Simulation summary

crystal  system  theory  remark  result
amorphous SiO₂ functionalized with Si-CH₃ at 4.1 groups per nm²  etch step (*O)3Si(CH3) + HF(g) → (*O)2SiF(CH3) + *OH (HF breaking the Si-O back bond), reacting Si initially has nearest neighbors O at 1.61, 1.64 and 1.66 Å and C at 1.84 Å and loses its bond to the one at 1.66 Å, 1.45 nm² cell  r2SCAN+rVV10  one patch of a glass that a learned potential made; one site of one small amorphous model  highest occupied orbital energy of the initial slab on the absolute vacuum scale -7.25 eV; vacuum-referenced lowest unoccupied eigenvalue of the slab prior to the step -1.11 eV; change in surface-normal dipole per cell at the TS vs. the pre-reaction surface (outward positive) -0.22 e Å
AlN(0001) with 3/4 ML NH₂ and 1/4 ML NH₃ on the top-layer Al atoms  full inhibitor layer of butylphosphonic acid (bound by BuPO3H2 → PC4H10O3* + H*), grafting density 4.0 molecules/nm², 1.00 nm² simulation cell  r2SCAN+rVV10  one edge is a state of the slab's back; the polar slab has an unscreened field; this layer may not form  highest occupied Kohn-Sham eigenvalue of the slab, measured from the vacuum level -6.20 eV; E_LUMO of the slab relative to E_vac -4.28 eV
fluorinated β-Ga2O3(010), with 2.9 terminal F and 8.7 bridging F per nm²  etch step HBr(g) → Br (on 1 Ga) + H (on 1 O) (HBr splitting its H-Br bond, starting over Ga and O), 1.37 nm² cell  r2SCAN+rVV10  the surface is metastable, as it has a lower form  highest occupied orbital energy of the initial slab on the absolute vacuum scale -8.95 eV; vacuum-referenced lowest unoccupied eigenvalue of the slab prior to the step -5.68 eV; change in surface-normal dipole per cell at the TS vs. the pre-reaction surface (outward positive) 0.11 e Å
BaF₂ (111) surface  in-plane supercell area: 1.48 nm2  r2SCAN+rVV10  -  VBM position of the slab on the absolute vacuum scale -7.68 eV; conduction band edge position of the slab vs. vacuum -0.74 eV
H-terminated Si(111) (one H per surface Si atom)  etch step (*Si)SiI3 + HCl(g) → *SiH + SiI3Cl(g) (HCl breaking the last Si-Si back bond), lateral cell size: 1.15 nm²  r2SCAN+rVV10  its k-points omit Γ, so the gap may be too wide  highest occupied orbital energy of the initial slab on the absolute vacuum scale -5.29 eV; vacuum-referenced lowest unoccupied eigenvalue of the slab prior to the step -3.86 eV; highest occupied orbital energy ε_HOMO of the slab relative to E_vac (post-step, any volatile product removed) -5.05 eV
hydroxylated monoclinic HfO2(001), with 7.6 bridging OH per nm²  reaction O-H* + AlMe2(OiPr) → O-AlMe(OiPr)* + CH4 (first ligand exchange), 1.06 nm² cell  r2SCAN+rVV10  -  top of the slab's occupied states referenced to vacuum before the step -7.11 eV; lowest unoccupied eigenvalue of the slab prior to the step (E_vac = 0) -2.31 eV; out-of-plane dipole moment change per cell from the starting surface to the transition state (outward positive) 0.46 e Å
clean m-ZrO₂ (1̄11) surface  etch step COF2(g) → COF (on 1 O and 1 Zr) + F (on 1 Zr) (COF2 breaking its C-F bond), lateral cell size: 1.33 nm²  r2SCAN+rVV10  -  highest occupied orbital energy of the initial slab on the absolute vacuum scale -6.88 eV; vacuum-referenced lowest unoccupied eigenvalue of the slab prior to the step -2.72 eV; out-of-plane dipole change per cell with the reaction products still adsorbed (relative to the surface before reaction, positive outwards) -0.38 e Å
bare diamond(100), with symmetric dimers (2×1)  in-plane supercell area: 1.01 nm2  HSE06//r2SCAN+rVV10  r2SCAN+rVV10's magnetism here may be an artefact  VBM position of the slab on the absolute vacuum scale -6.35 eV; conduction band edge position of the slab vs. vacuum -3.80 eV
(100) germanium with a 2×1 dimer reconstruction and every dimer atom singly H-terminated  etch step (*Ge)2(*GeH)GeH + CF3(g) → (*Ge)2(*GeH)Ge• + CHF3(g) (CF3• taking H), lateral cell size: 1.28 nm²  r2SCAN+rVV10  its k-points omit Γ, so the gap may be too wide  highest occupied orbital energy of the initial slab on the absolute vacuum scale -4.92 eV; vacuum-referenced lowest unoccupied eigenvalue of the slab prior to the step -3.54 eV; highest occupied orbital energy ε_HOMO of the slab relative to E_vac (post-step, any volatile product removed) -4.94 eV; E_LUMO − E_vac of the slab (after the step, any gaseous product desorbed) -4.18 eV
Cl/Si₀.₅Ge₀.₅(100)-(2×1) at a coverage of one Cl on each dimer atom  etch step (*Si)GeCl3 → *SiCl + GeCl2(g) (GeCl2 leaving; once the site has reacted with 2 HCl), reactant geometry at the Ge center: r(Ge-Cl) = 2.15, 2.16, 2.16 Å, r(Ge-Si) = 2.45 Å, the 2.16 and 2.45 Å bonds both dissociate, in-plane cell area 1.22 nm²  r2SCAN+rVV10  includes the strain of a crowded layer; its k-points omit Γ, so the gap may be too wide; may include the relief of strain in an etched pit; one random arrangement of the alloy  highest occupied orbital energy ε_HOMO of the slab relative to E_vac (post-step, any volatile product removed) -6.29 eV; E_LUMO − E_vac of the slab (after the step, any gaseous product desorbed) -4.62 eV
initially bare wurtzite ZnO (101̄0) (1.5 nm⁻² O → S)  in-plane supercell area: 1.34 nm2  r2SCAN+rVV10  -  VBM position of the slab on the absolute vacuum scale -5.99 eV; conduction band edge position of the slab vs. vacuum -4.85 eV
β-Si3N4(0001) with 6.0 NH2 and 6.0 NH per nm²  etch step (*N)2(*NH)Si(OH) + HF(g) → (*N)2SiF(OH)···*NH2 (HF adding across the Si-N back bond (to *NH)), 1.50 nm² cell  r2SCAN+rVV10  -  highest occupied orbital energy of the initial slab on the absolute vacuum scale -4.49 eV; vacuum-referenced lowest unoccupied eigenvalue of the slab prior to the step -0.58 eV; out-of-plane dipole change per cell with the reaction products still adsorbed (relative to the surface before reaction, positive outwards) 0.08 e Å
HCl-modified α-Al₂O₃(0001) (0.7 molecules/nm² adsorbed on the bare surface)  in-plane supercell area: 1.37 nm2  HSE06//r2SCAN+rVV10  -  VBM position of the slab on the absolute vacuum scale -7.85 eV; conduction band edge position of the slab vs. vacuum -1.81 eV
(111)-oriented Cu₂O with a clean surface  in-plane supercell area: 1.24 nm2  HSE06-D3(BJ)//r2SCAN+rVV10  -  VBM position of the slab on the absolute vacuum scale -5.62 eV; conduction band edge position of the slab vs. vacuum -3.61 eV
F-substituted a-InGaZnO₄ (initially bare, 1.7 O nm⁻² replaced, 2 F for each)  in-plane supercell area: 1.16 nm2  r2SCAN+rVV10  one patch of a glass that a learned potential made  VBM position of the slab on the absolute vacuum scale -7.38 eV; conduction band edge position of the slab vs. vacuum -5.46 eV
monolayer MoS2, after replacing 2.9 S per nm² by Cl  1.40 nm² cell  r2SCAN+rVV10  -  VBM position of the slab on the absolute vacuum scale -4.71 eV; conduction band edge position of the slab vs. vacuum -4.35 eV
fluorinated bixbyite In2O3(111), with 3.4 bridging F per nm²  in-plane supercell area: 1.78 nm2  r2SCAN+rVV10  -  VBM position of the slab on the absolute vacuum scale -7.25 eV; conduction band edge position of the slab vs. vacuum -5.48 eV
model of the native oxide film on cobalt, wurtzite CoO(0001) with bridging OH at a surface density of 5.7 nm⁻²  full inhibitor layer of 3-hexyne (bound by hexyne + H* → C6H11*), grafting density 2.8 molecules/nm², 1.40 nm² simulation cell  r2SCAN+rVV10  this layer may not form  highest occupied Kohn-Sham eigenvalue of the slab, measured from the vacuum level -3.98 eV; E_LUMO of the slab relative to E_vac -3.02 eV
hydrogen-covered Si(001) with a (2×1) reconstruction  neutral N atom on Si's site, computational cell spanning 2.36 nm^2  r2SCAN+rVV10  includes a rearrangement of the surface; its k-points omit Γ, so the gap may be too wide  highest occupied level of the slab (with N in the fourth atomic layer (under a dimer row), relative to vacuum) -4.84 eV; lowest unoccupied level of the slab (with N in the fourth atomic layer (under a dimer row), relative to vacuum) -3.90 eV; highest occupied level of the slab (with N in the sixth atomic layer, relative to vacuum) -4.84 eV; lowest unoccupied level of the slab (with N in the sixth atomic layer, relative to vacuum) -3.97 eV
H-covered Si(001)-2×1  neutral Bi atom on Si's site, 2.36 nm² cell  r2SCAN+rVV10  its k-points omit Γ, so the gap may be too wide  highest occupied level of the slab (with Bi in the second atomic layer, relative to vacuum) -3.95 eV; lowest unoccupied level of the slab (with Bi in the second atomic layer, relative to vacuum) -3.66 eV; highest occupied level of the slab (with Bi in the third atomic layer (between the dimer rows), relative to vacuum) -3.75 eV; lowest unoccupied level of the slab (with Bi in the third atomic layer (between the dimer rows), relative to vacuum) -3.63 eV
2×2-reconstructed GaP(001) covered with adsorbed hydrogen  reaction As4(g) → As4* (adsorption of a growth species), one H on each dimer, 1.18 nm² cell  r2SCAN+rVV10  its k-points omit Γ, so the gap may be too wide  highest occupied level of the slab (before adsorption, relative to vacuum) -5.05 eV; lowest unoccupied level of the slab (before adsorption, relative to vacuum) -3.16 eV; highest occupied level of the slab (with the molecule adsorbed, relative to vacuum) -4.93 eV; lowest unoccupied level of the slab (with the molecule adsorbed, relative to vacuum) -3.06 eV
fluorinated rutile SnO2(110), with 4.7 terminal F and 4.7 bridging F per nm²  etch step *SnF + *O + HF(g) + HF(g) → *SnF-F + *O-H + HF(g) (HF splitting its H-F bond over SnF and O, with a second HF as the proton's relay), lateral cell size: 1.29 nm²  r2SCAN+rVV10  sensitive to the slab's thickness  highest occupied orbital energy of the initial slab on the absolute vacuum scale -9.97 eV; vacuum-referenced lowest unoccupied eigenvalue of the slab prior to the step -7.81 eV